DFT results

| formula | symmetry | method | remark | result |
|---|---|---|---|---|
| Fe7Ga intermetallic | I4/mmm, tetragonal | DFT-r2SCAN | - | maximum atomic magnetic moment μ_max 2.71 μB; net magnetization 2.19 T; magnitude of the spin polarization at the Fermi level 35 %; ferromagnetic stabilization energy relative to the lowest competing magnetic order 81 meV per magnetic atom |
| SrMn(CO3)2 | R32, rhombohedral | r²SCAN+U | - | maximum atomic magnetic moment μ_max 4.29 μB; net magnetization 0.00 T; ferromagnetic stabilization energy relative to the lowest competing magnetic order -1 meV per magnetic atom |
| NiAs-type VTe | P63/mmc | DFT-r2SCAN | - | maximum atomic magnetic moment μ_max 2.54 μB; net magnetization 0.00 T; ferromagnetic stabilization energy relative to the lowest competing magnetic order -151 meV per magnetic atom |
| Na3VMn6Ga2As8 | P-3m1, trigonal | DFT-r2SCAN | - | maximum atomic magnetic moment μ_max 3.94 μB; net magnetization 0.00 T; magnitude of the spin polarization at the Fermi level 0.00 %; ferromagnetic stabilization energy relative to the lowest competing magnetic order -254 meV per magnetic atom |
| Ba4Cu2Sc2O9 (barium copper scandium oxide) | Fmmm, orthorhombic | r²SCAN+U | - | maximum atomic magnetic moment μ_max 0.44 μB; net magnetization 0.00 T; ferromagnetic stabilization energy relative to the lowest competing magnetic order -195 meV per magnetic atom |
| Nb3ZnH (niobium zinc hydride) | P42/mmc, tetragonal | DFT-r2SCAN | the magnetic order is undecided | maximum atomic magnetic moment μ_max 0.05 μB; net magnetization 0.05 T; magnitude of the spin polarization at the Fermi level 1 %; ferromagnetic stabilization energy relative to the lowest competing magnetic order 0.0 meV per magnetic atom |
| Nb2MoO3 (niobium molybdenum oxide) | P4/mmm, tetragonal | r²SCAN+U | - | maximum atomic magnetic moment μ_max 1.06 μB; net magnetization 0.00 T; magnitude of the spin polarization at the Fermi level 0.00 %; ferromagnetic stabilization energy relative to the lowest competing magnetic order -62 meV per magnetic atom |
| LaCoGe (lanthanum cobalt germanide) | P-62m, hexagonal | DFT-r2SCAN | the magnetic order is undecided | maximum atomic magnetic moment μ_max 1.85 μB; net magnetization 0.00 T; magnitude of the spin polarization at the Fermi level 0.00 %; ferromagnetic stabilization energy relative to the lowest competing magnetic order -55 meV per magnetic atom |
| RbPtIr2O6 (rubidium platinum iridium oxide) | Cmmm, orthorhombic | DFT-r2SCAN | - | maximum atomic magnetic moment μ_max 0.18 μB; net magnetization 0.00 T; magnitude of the spin polarization at the Fermi level 0.00 %; ferromagnetic stabilization energy relative to the lowest competing magnetic order -9 meV per magnetic atom |
| RbNiO2 (rubidium nickel oxide) | C2/m, monoclinic | r²SCAN+U | the magnetic order is undecided | maximum atomic magnetic moment μ_max 0.82 μB; net magnetization 0.15 T; ferromagnetic stabilization energy relative to the lowest competing magnetic order 0.0 meV per magnetic atom |
| CsNaGd2S4 (cesium sodium gadolinium sulfide) | R-3m, rhombohedral | r²SCAN+rVV10 | - | maximum atomic magnetic moment μ_max 6.97 μB; net magnetization 0.00 T; ferromagnetic stabilization energy relative to the lowest competing magnetic order -2 meV per magnetic atom |
| Li21Cr6Mn2Si16H2F17 | I4/mmm | DFT-r2SCAN | - | maximum atomic magnetic moment μ_max 0.79 μB; net magnetization 0.00 T; magnitude of the spin polarization at the Fermi level 0.00 %; ferromagnetic stabilization energy relative to the lowest competing magnetic order -181 meV per magnetic atom |
| LiMo3N4 (lithium molybdenum nitride) | Pbcm, orthorhombic | DFT-r2SCAN | - | maximum atomic magnetic moment μ_max 0.52 μB; net magnetization 0.00 T; magnitude of the spin polarization at the Fermi level 0.00 %; ferromagnetic stabilization energy relative to the lowest competing magnetic order -35 meV per magnetic atom |
| Ba2NiO4 (barium nickel oxide) | I4/mmm, tetragonal | DFT-r2SCAN | the magnetic order is undecided | maximum atomic magnetic moment μ_max 0.70 μB; net magnetization 0.09 T; magnitude of the spin polarization at the Fermi level 65 %; ferromagnetic stabilization energy relative to the lowest competing magnetic order 0.0 meV per magnetic atom |
| CaYbSi | F-43m | r²SCAN+rVV10 | the magnetic order is undecided | maximum atomic magnetic moment μ_max 0.14 μB; net magnetization 0.01 T; ferromagnetic stabilization energy relative to the lowest competing magnetic order 1 meV per magnetic atom |
| MgVSiO4 | Imma, orthorhombic | r²SCAN+U | - | maximum atomic magnetic moment μ_max 2.13 μB; net magnetization 0.00 T; ferromagnetic stabilization energy relative to the lowest competing magnetic order -234 meV per magnetic atom |
| CsMnO2 | Pbca | r²SCAN+U | - | maximum atomic magnetic moment μ_max 3.41 μB; net magnetization 0.61 T; magnitude of the spin polarization at the Fermi level 100 %; ferromagnetic stabilization energy relative to the lowest competing magnetic order 23 meV per magnetic atom |
| Li2VHO2 | P-3m1 | DFT-r2SCAN | - | maximum atomic magnetic moment μ_max 1.40 μB; net magnetization 0.00 T; ferromagnetic stabilization energy relative to the lowest competing magnetic order -79 meV per magnetic atom |
| V(OH)F | R3m, rhombohedral | r²SCAN+rVV10 | - | maximum atomic magnetic moment μ_max 2.20 μB; net magnetization 0.00 T; ferromagnetic stabilization energy relative to the lowest competing magnetic order -47 meV per magnetic atom |
| CoMnCr4O8 | F-43m | r²SCAN+U | - | maximum atomic magnetic moment μ_max 4.00 μB; net magnetization 0.31 T; ferromagnetic stabilization energy relative to the lowest competing magnetic order -38 meV per magnetic atom |
| Ca6FeN5 (calcium iron nitride) | Pbcm, orthorhombic | DFT-r2SCAN | - | maximum atomic magnetic moment μ_max 2.16 μB; net magnetization 0.00 T; ferromagnetic stabilization energy relative to the lowest competing magnetic order -3 meV per magnetic atom |
| V3O7 | C2/c | r²SCAN+U | the magnetic order is undecided | maximum atomic magnetic moment μ_max 0.71 μB; net magnetization 0.10 T; ferromagnetic stabilization energy relative to the lowest competing magnetic order 0.0 meV per magnetic atom |
| Sc23VO32 (scandium vanadium oxide) | P4/mmm, tetragonal | DFT-r2SCAN | the magnetic order is undecided | maximum atomic magnetic moment μ_max 1.79 μB; net magnetization 0.02 T; magnitude of the spin polarization at the Fermi level 18 % |
| LiO2 | R-3m | DFT-r2SCAN | the magnetic order is undecided | maximum atomic magnetic moment μ_max 0.32 μB; net magnetization 0.00 T; magnitude of the spin polarization at the Fermi level 0.00 %; ferromagnetic stabilization energy relative to the lowest competing magnetic order -2 meV per magnetic atom |
| Au3NbTe4 (gold niobium telluride) | P2/m, monoclinic | r²SCAN+rVV10 | - | maximum atomic magnetic moment μ_max 0.74 μB; net magnetization 0.00 T; magnitude of the spin polarization at the Fermi level 0.00 %; ferromagnetic stabilization energy relative to the lowest competing magnetic order -33 meV per magnetic atom |
| Re3CoOs | Ama2 | DFT-r2SCAN | - | maximum atomic magnetic moment μ_max 1.06 μB; net magnetization 0.00 T; magnitude of the spin polarization at the Fermi level 0.00 %; ferromagnetic stabilization energy relative to the lowest competing magnetic order -31 meV per magnetic atom |
| V2W2FeB4 (vanadium tungsten iron boride) | C2/m, monoclinic | DFT-r2SCAN | the magnetic order is undecided | maximum atomic magnetic moment μ_max 1.69 μB; net magnetization 0.00 T; magnitude of the spin polarization at the Fermi level 0.00 %; ferromagnetic stabilization energy relative to the lowest competing magnetic order -2 meV per magnetic atom |
| rutile cobalt dioxide | - | DFT-r2SCAN | - | maximum atomic magnetic moment μ_max 0.55 μB; net magnetization 0.46 T; magnitude of the spin polarization at the Fermi level 98 %; ferromagnetic stabilization energy relative to the lowest competing magnetic order 66 meV per magnetic atom |
| beta-pyrochlore CsW2O6 | - | r²SCAN+rVV10 | - | maximum atomic magnetic moment μ_max 0.23 μB; net magnetization 0.09 T; magnitude of the spin polarization at the Fermi level 100 %; ferromagnetic stabilization energy relative to the lowest competing magnetic order 12 meV per magnetic atom |
| La2IrO6 (lanthanum iridium oxide) | P21/c, monoclinic | DFT-r2SCAN | - | maximum atomic magnetic moment μ_max 1.11 μB; net magnetization 0.00 T; ferromagnetic stabilization energy relative to the lowest competing magnetic order -21 meV per magnetic atom |
| SmNiO3 | R-3c | DFT-r2SCAN | 4f moments left out | maximum atomic magnetic moment μ_max 0.96 μB; net magnetization 0.22 T; magnitude of the spin polarization at the Fermi level 100 %; ferromagnetic stabilization energy relative to the lowest competing magnetic order 17 meV per magnetic atom |
| Mn2NiAl2B2 (manganese nickel aluminum boride) | Cmmm, orthorhombic | DFT-r2SCAN | - | maximum atomic magnetic moment μ_max 2.34 μB; net magnetization 0.00 T; magnitude of the spin polarization at the Fermi level 0.00 %; ferromagnetic stabilization energy relative to the lowest competing magnetic order -123 meV per magnetic atom |